La12NiAuIn4 (P-62m)
functional: PET-OMat-S (machine-learned potential)
VRH shear modulus G: 12.23 GPa
isotropic Young's modulus in the Voigt–Reuss–Hill (VRH) scheme: 32.92 GPa
second-order elastic constant C11: 56.80 GPa
second-order elastic constant C12: 25.63 GPa
second-order elastic constant C13: 31.76 GPa
second-order elastic constant C33: 36.28 GPa

orthorhombic SnNi2Sb (Amm2, no. 38)
functional: PET-OMat-S (machine-learned potential)
VRH shear modulus G: 38.54 GPa
isotropic Young's modulus in the Voigt–Reuss–Hill (VRH) scheme: 103.3 GPa
highest phonon frequency at q = 0 for the cell used in the calculation: 212.2 cm^-1
Poisson's ratio (Hill): 0.340
v_L (polycrystal): 4.236 km s⁻¹
transverse wave speed c_T in a polycrystalline solid: 2.088 km s⁻¹

LaNiO2 (P4/mmm)
functional: MACE-MPA-0 (machine-learned potential)
VRH shear modulus G: 53.82 GPa
isotropic Young's modulus in the Voigt–Reuss–Hill (VRH) scheme: 138.0 GPa
second-order elastic constant C11: 183.0 GPa
second-order elastic constant C12: 86.83 GPa
second-order elastic constant C13: 57.14 GPa
second-order elastic constant C33: 184.4 GPa

cubic Pt12MnTi3 (Im-3m, no. 229), keeping the MnCr3Pt12 lattice
functional: MACE-MPA-0 (machine-learned potential)
VRH shear modulus G: 114.3 GPa
isotropic Young's modulus in the Voigt–Reuss–Hill (VRH) scheme: 299.9 GPa
second-order elastic constant C11: 382.6 GPa
second-order elastic constant C12: 207.2 GPa
second-order elastic constant C44: 136.5 GPa
Poisson's ratio (Hill): 0.312

La6Pt2Au (P-31m)
functional: PET-OMat-S (machine-learned potential)
VRH shear modulus G: 8.04 GPa
isotropic Young's modulus in the Voigt–Reuss–Hill (VRH) scheme: 22.55 GPa
second-order elastic constant C11: 45.81 GPa
second-order elastic constant C12: 31.57 GPa
second-order elastic constant C13: 36.41 GPa
second-order elastic constant C33: 49.94 GPa

tetragonal FeMoV6 (P4/mmm, no. 123)
functional: PET-OMat-S (machine-learned potential)
VRH shear modulus G: 47.28 GPa
isotropic Young's modulus in the Voigt–Reuss–Hill (VRH) scheme: 131.4 GPa
second-order elastic constant C11: 255.6 GPa
second-order elastic constant C12: 198.3 GPa
second-order elastic constant C13: 138.5 GPa
second-order elastic constant C33: 318.1 GPa

tetragonal Ni5Ag2 (I4/mmm, no. 139)
functional: PET-OMat-S (machine-learned potential)
VRH shear modulus G: 46.82 GPa
isotropic Young's modulus in the Voigt–Reuss–Hill (VRH) scheme: 127.3 GPa
second-order elastic constant C11: 221.7 GPa
second-order elastic constant C12: 95.30 GPa
second-order elastic constant C13: 141.1 GPa
second-order elastic constant C33: 165.3 GPa

TiNi4Ga3 (I4/mmm)
functional: MACE-MPA-0 (machine-learned potential)
VRH shear modulus G: 37.15 GPa
isotropic Young's modulus in the Voigt–Reuss–Hill (VRH) scheme: 103.3 GPa
second-order elastic constant C11: 249.5 GPa
second-order elastic constant C12: 74.92 GPa
second-order elastic constant C13: 153.2 GPa
second-order elastic constant C33: 161.4 GPa